Calculated properties

r²SCAN+rVV10//rev-vdW-DF2 gives the reaction CNH2* → NH2* + C* on Si-terminated Mo3Si(110) (remark: the same calculation in rev-vdW-DF2 missed its lab check) an activation energy (Ea) relative to the adsorbed reactant state of 1.32 eV.

r²SCAN ΔSCF on r²SCAN+rVV10 geometries predicts that a C atom (in C6H18N3O3Sn; bonded to 3 H and N; one of 5 alike) of the adsorbed product of the step O-Sn(NMe2)3* + O3 → O-Sn(NMe2)2(NMeCH2-OOOH)* (earlier: Sn(NMe2)4 binds at O-H and loses NMe2 as HNMe2) on hydroxylated α-cristobalite SiO₂(101) (single silanols, 4.9 OH/nm²) (θ = 0.61 nm⁻²) (remark: its lab check passed, but had no case like this; the product may have lower forms) has a C 1s core-electron binding energy (CEBE) from the adsorbate-free substrate's vacuum level on a scale anchored to one measured line of 291.37 eV.

harmonic transition-state theory on optB88-vdW//rev-vdW-DF2 predicts that the surface reaction CH₃CH(CH₃)CH₃* → CH₃CH(CH₂)CH₃* + H* on the Al-terminated γ-TiAl(110) surface (remark: the same calculation in rev-vdW-DF2 missed its lab check on barriers) has a log10 of the rate constant of the forward reaction in s⁻¹ at 200 °C of -3.6, a log10 of the rate constant of the forward reaction in s⁻¹ at 300 °C of -0.9, a log10 of the rate constant of the forward reaction in s⁻¹ at 400 °C of 1.1 and a common logarithm of the reaction probability per molecule striking the surface from the gas at 300 °C of -12.6.

HSE06 on r²SCAN+rVV10 geometries predicts that vacancy-compensated Co-doped Pca2₁ ZrO₂, Co on 6.25% of cation sites and vacancies on 3.12% of O sites (unstressed, one Zr₃₀Co₂O₆₂ SQS, uniform polarization inversion, SA-type oxygen displacement across the cation planes, Pbcm structure on the path) (remark: not checked against measurements) has a barrier height for polarization switching of 146.9 meV per formula unit.

HSE06 on r²SCAN geometries predicts that F-43m GaAs containing 6.9×10²⁰ cm⁻³ of Te_As defects (3.12% of As sites) (without spin-orbit coupling, periodic arrangement of neutral dopant atoms, undoped bulk r2SCAN cell dimensions) (remark: not checked against measurements) has a number of free electrons per dopant atom of 1 and a calculated host Eg without dopants of 1.304 eV.

transition-state theory on RPBE//r²SCAN+rVV10 gives the reaction MoF6 → MoF5* + F* (dissociative adsorption) on bare HfO₂(-111) slab of the monoclinic polymorph (surface cell area 1.31 nm²) (remark: r2SCAN+rVV10 missed its lab check on barriers; a higher saddle may lie on the way; a lower path may exist; the saddle covers only a later part of the step) a decadic logarithm of the kinetic constant in 1/s from the starting configuration of the reaction path at 100 °C of -4.4, a decadic logarithm of the kinetic constant in 1/s from the starting configuration of the reaction path at 200 °C of -1.0, a decadic logarithm of the kinetic constant in 1/s from the starting configuration of the reaction path at 300 °C of 1.2 and a decadic logarithm of the kinetic constant in 1/s from the starting configuration of the reaction path at 400 °C of 2.8.

rev-vdW-DF2 predicts that N/Ti-terminated TiN(100) with adsorbed TiI (remark: this method missed its lab check) has a formation energy referenced to solid Ti and gas-phase HI and H₂ of -0.63 eV.

r²SCAN+rVV10//rev-vdW-DF2 predicts that an adsorbed CO layer on Si-terminated h-MoSi₂(10-11) (1.07 nm² surface supercell) (remark: not checked against measurements; the surface itself rearranges) has a mean energy of adsorption per adsorbed species at 11.2 nm⁻² (more negative = stronger binding, zero = unbound) of -0.78 eV.

r²SCAN-D4//PBE0-D3(BJ) predicts that the gas-phase reaction ZnMeI → ZnI + Me (remark: the same calculation in ωB97M-V missed its lab check) has a BDE_298 of 281.4 kJ/mol.

B2GP-PLYP-D3(BJ)//ωB97X-D3(BJ) gives the gas-phase dissociative electron attachment e⁻ + Y(MeCp) → Y + MeCp⁻ (remark: not checked against measurements; a ground state's spin is unsure; an atom's spin-orbit lowering may be too small) a thermodynamic threshold (T = 0 K) of 2.50 eV.

ωB97M-V without VV10//ωB97X-D3(BJ) predicts that gaseous MoF6 (name: molybdenum hexafluoride) (remark: not checked against measurements) has an α_iso (static, electronic) of 7.18 Å3.

LAK on r²SCAN geometries gives a Ga atom (bonded to 4 O; 3.45 Å from the defect) at an O vacancy holding one H (charge -1; as H on metal; the missing O was bonded to 3 Ga; nearest metals Ga at 1.1 Å, Ga at 1.6 Å, Ga at 2.5 Å, Ga at 3.1 Å and Ga at 3.4 Å) in Ga₂O₃ in the amorphous state (remark: such values missed their lab check; a learned potential made the glass; metals trap two of the electrons, and in HSE06 such forms are almost never as stable as charge +1) a ⁷¹Ga quadrupole coupling constant (C_Q) of 26.4 MHz.

DFT-r2SCAN predicts that P-doped SnO₂ (P42/mnm, 6.25% of Sn sites substituted, 1.7×10²¹ cm⁻³) (without spin-orbit coupling, periodic arrangement of neutral dopant atoms, undoped bulk r2SCAN cell dimensions) (remark: not checked against measurements) has a band velocity at EF normalised to the undoped value after correction for band folding by the dopant array of 1, an unfolded spectral weight at the Fermi wave vector kF of 93 %, a P-projected weight of the band at EF of 3.5 % and a band weight on replaced host atom (undoped, at FS) of 3.2 %.

DD-r²SCAN predicts that a Mo-on-Zr substitution (MoZr) in m-ZrO₂ (spin-polarized, total moment 0 μB at charge state +2 and 1 μB at charge state +1) (remark: such barriers missed their lab check, and real ones can be far lower) has a classical barrier to electron trapping by the defect in charge state +2, from configuration-coordinate curves of 1.70 eV and a Marcus barrier height for electron trapping at the defect with charge +2 of 1.87 eV.

DFT-PBEsol gives silicon atoms randomly occupying titanium lattice sites in titanium silicide (TiSi₂) (#63) (defect-to-lattice-site ratio 3.0:100, corresponding to 9% of the titanium positions) (remark: many defects may have changed form on relaxing) a typical Ti–Ti nearest-neighbor distance of 3.26 angstrom, a typical nearest-neighbor distance from Ti to Si of 2.56 angstrom and a typical Si–Si nearest-neighbor distance of 2.43 angstrom.

DFT-HSE06 gives the B-Fe pair (B_Si–Feᵢ) in Si-I (charge +1, spin 2, about Cs symmetry, nucleus: Si with 4 Si at 2.36 to 2.40 Å and 1 Fe at 2.87 Å, 2.87 Å from the atom with the most spin, mean of 2 alike) an atomic spin population (Voronoi partitioning) of 0.006 electrons, a s-orbital spin population in the atom's PAW sphere of 0.003 electrons, a p-projected spin magnetization within the atom's PAW sphere of 0.001 electrons and a d-projected spin magnetization within the atom's PAW sphere of 0.002 electrons.

ωB97M-V with measured sublimation enthalpies and rev-vdW-DF2's formation energy of the solid gives the reaction Co(acac)3(g) + 2 SiHCl3(g) + 3/2 H2(g) → CoSi(s) + SiCl4(g) + 6 C2H4(g) + 3 CO2(g) + 2 HCl(g) (acac: acetylacetonate) (remark: this method missed its lab check) a ΔH(298 K) of reaction of 3.35 eV.

HSE06 ΔSCF on r²SCAN geometries gives a Cl-on-N substitution (ClN) in wurtzite AlN (#186) (charge +2, atom: N with 5 Al at 1.93 to 2.28 Å, 4.7 Å from the defect) (remark: such values missed their lab check) a N 1s BE shift vs. pristine crystal of 1.31 eV.

PBEsol ΔSCF on r²SCAN+rVV10 geometries gives a surface Ir atom (bonded to H and 9 Ir, and to As of the adsorbate; 0.1 Å above the adsorbate-free surface's top heavy atom; one of 2 alike) beside reacted AsH3 (split into As (on Ir) and 3 × H (on Ir)) on pristine iridium (111) substrate (θ = 0.98 nm⁻²) (remark: its lab check passed, but had no case like this; other products may be lower) an Ir 4f7/2 core-electron binding energy (CEBE) from EF on a scale anchored to one measured line of 60.50 eV and a XPS chemical shift of Ir 4f7/2 from the substrate component of -0.31 eV.

ωB97M-V//ωB97X-D3(BJ) predicts that the gas-phase dissociation TeMe(SiH3)⁺ → Te(SiH3)⁺ + CH3 (remark: not checked against measurements) has a dissociation energy D_0 of 2.72 eV.

r²SCAN+rVV10 gives Ru_5 on clean TiC(100) (most stable isomer lying flat on the surface) a r_min(Ru-Ru) within the cluster of 2.37 angstrom, a shortest adsorbate–C(surface) distance of 1.90 angstrom, a net atomic charge summed over the cluster, Bader method of -0.19 e, a net Hirshfeld spin moment of the cluster of 2.7 μB and an E_adh (vs. isolated cluster at its as-adsorbed geometry, positive if bound) of 14.14 eV.

ωB97M-V//PBE0-D3(BJ) gives the gas-phase reaction TeH(NEtMe) → TeH2 + MeN=CHMe (remark: not checked against measurements) a molar enthalpy of reaction, Δ_rH_m, at 298 K of 20.3 kJ/mol, a ΔG (298 K, 1 bar) of -26 kJ/mol, a ΔG (500 K, 1 bar) of -59 kJ/mol and a ΔG (700 K, 1 bar) of -90 kJ/mol.

DFT (LDA) predicts that a stack of WSe2, MoSe2 and WSe2 (bottom to top) in AbA BcB CaC stacking (sites lettered from the bottom, anions in capitals, strained to a common lattice) (remark: not checked against measurements) has an in-plane lattice constant of 3.250 angstrom, a potential step (top vacuum minus bottom vacuum) of -135.3 mV and a vertical 2D polarization (up is positive) of -1.198 pC/m.

TASK gives interstitial hydrogen near the interface between amorphous HfO₂ and the underlying amorphous InGaZnO₄ (within amorphous InGaZnO₄, 5.4 Å off interface 2, attached to 1 O in charge state q = +1, to 1 O in charge state q = -1) (remark: one site in one model; one charge is only metastable; the H stays a proton, with its electrons on the stack's own atoms; its depth differs with its charge; the same calculation in HSE06 missed its lab check) an E(+1/0) − EV, with EV of amorphous InGaZnO₄ of 4.01 eV.